Calculated properties

According to hybrid DFT (HSE06), tetragonal Bi2SnY4 (I-42d) has a density of states within about 0.4 eV of the Fermi level of 0.806 states/eV per atom. At the SCAN+rVV10 level, a neutral vacancy on the selenium sublattice (6-fold site) in a sheet of In3Se4 (28-atom supercell) (remark: doubtful) shows a work function of 5.15 eV. According to rev-vdW-DF2, Hf3Nb3Pd4Al6 (Amm2) has a density of states within about 0.4 eV of the Fermi level of 0.590 states/eV per atom. At the DFT (r2SCAN) level, the orthorhombic CoMnO4 (110) surface (Imma) (film 6.0 angstroms in thickness) shows an electron affinity of 6.34 eV.